Calculated properties

TiSi2 [Fddd], interstitial N, under 1 bar each of NH3 and H2, if no compound forms | PBEsol on rescaled r2SCAN geometries (remark: not checked against measurements) | log10 of the equilibrium concentration of dissolved N in atoms per host atom at 100 °C -18.0 | log10 of the equilibrium concentration of dissolved N in atoms per host atom at 400 °C -9.5 | log10 of the equilibrium concentration of dissolved N in atoms per host atom at 800 °C -5.4
AuAl2 [Fm-3m], interstitial N, under 1 bar of N2, if no compound forms | DFT-r2SCAN (remark: not checked against measurements) | log10 of the equilibrium concentration of dissolved N in atoms per host atom at 100 °C -22.1 | log10 of the equilibrium concentration of dissolved N in atoms per host atom at 400 °C -13.8 | log10 of the equilibrium concentration of dissolved N in atoms per host atom at 800 °C -9.9
cubic Mo [Im-3m], N trapped at a vacancy, vacancies in thermal equilibrium, NH₃ and H₂ partial pressures of 1 bar each, neglecting compound formation | DFT-r2SCAN (remark: not checked against measurements) | log10 of the equilibrium concentration of dissolved N in atoms per host atom at 100 °C -29.7 | log10 of the equilibrium concentration of dissolved N in atoms per host atom at 400 °C -15.5 | log10 of the equilibrium concentration of dissolved N in atoms per host atom at 800 °C -8.8
cubic V [Im-3m], N trapped at a vacancy, vacancies in thermal equilibrium, NH₃ and H₂ partial pressures of 1 bar each, neglecting compound formation | RPBE on rescaled r2SCAN geometries (remark: not checked against measurements; run without spin, though r2SCAN would give the crystal moments; a site further from the vacancy may bind it more) | log10 of the equilibrium concentration of dissolved N in atoms per host atom at 100 °C -4.6
cubic RuAl [Pm-3m], nitrogen interstitial, P_N₂ = 1 bar, solid solution only, compounds not considered | PBEsol on rescaled r2SCAN geometries (remark: not checked against measurements) | log10 of the equilibrium concentration of dissolved N in atoms per host atom at 100 °C -9.8 | log10 of the equilibrium concentration of dissolved N in atoms per host atom at 400 °C -7.4 | log10 of the equilibrium concentration of dissolved N in atoms per host atom at 800 °C -6.2
cubic W [Im-3m], N trapped at a vacancy, vacancies in thermal equilibrium, N₂ partial pressure of 1 bar, neglecting compound formation | DFT-r2SCAN (remark: not checked against measurements) | log10 of the equilibrium concentration of dissolved N in atoms per host atom at 100 °C -36.8 | log10 of the equilibrium concentration of dissolved N in atoms per host atom at 400 °C -22.1 | log10 of the equilibrium concentration of dissolved N in atoms per host atom at 800 °C -15.2
tetragonal CuAl₂ [I4/mcm], nitrogen interstitial, P_N₂ = 1 bar, solid solution only, compounds not considered | DFT-r2SCAN (remark: not checked against measurements; beyond the dilute limit, so only a formal value) | log10 of the equilibrium concentration of dissolved N in atoms per host atom at 100 °C 14.7 | log10 of the equilibrium concentration of dissolved N in atoms per host atom at 400 °C 5.9 | log10 of the equilibrium concentration of dissolved N in atoms per host atom at 800 °C 1.9
orthorhombic TiSi [Pnma], nitrogen interstitial, P_N₂ = 1 bar, solid solution only, compounds not considered | PBEsol on rescaled r2SCAN geometries (remark: not checked against measurements) | log10 of the equilibrium concentration of dissolved N in atoms per host atom at 100 °C -7.1 | log10 of the equilibrium concentration of dissolved N in atoms per host atom at 400 °C -5.9 | log10 of the equilibrium concentration of dissolved N in atoms per host atom at 800 °C -5.2
cubic Pt [Fm-3m], nitrogen interstitial, P_NH₃ = P_H₂ = 1 bar, solid solution only, compounds not considered | r2SCAN+rVV10 on rescaled r2SCAN geometries (remark: the same calculation in r2SCAN missed its lab check on heats of solution; run without spin, though r2SCAN would give the crystal moments) | log10 of the equilibrium concentration of dissolved N in atoms per host atom at 100 °C -34.0 | log10 of the equilibrium concentration of dissolved N in atoms per host atom at 400 °C -18.3 | log10 of the equilibrium concentration of dissolved N in atoms per host atom at 800 °C -10.8
Al [Fm-3m], N trapped at a vacancy, vacancies in equilibrium, under 1 bar each of NH3 and H2, if no compound forms | RPBE on rescaled r2SCAN geometries (remark: not checked against measurements; a site further from the vacancy may bind it more; beyond the dilute limit, so only a formal value) | log10 of the equilibrium concentration of dissolved N in atoms per host atom at 800 °C -0.9
hexagonal Ru [P6₃/mmc], N trapped at a vacancy, vacancies in thermal equilibrium, NH₃ and H₂ partial pressures of 1 bar each, neglecting compound formation | PBEsol on rescaled r2SCAN geometries (remark: not checked against measurements) | log10 of the equilibrium concentration of dissolved N in atoms per host atom at 100 °C -55.8 | log10 of the equilibrium concentration of dissolved N in atoms per host atom at 400 °C -30.2 | log10 of the equilibrium concentration of dissolved N in atoms per host atom at 800 °C -18.1
Rh [Fm-3m], interstitial N, under 1 bar of N2, if no compound forms | DFT-r2SCAN (remark: this method missed its lab check on heats of solution) | log10 of the equilibrium concentration of dissolved N in atoms per host atom at 100 °C -27.9 | log10 of the equilibrium concentration of dissolved N in atoms per host atom at 400 °C -17.4 | log10 of the equilibrium concentration of dissolved N in atoms per host atom at 800 °C -12.5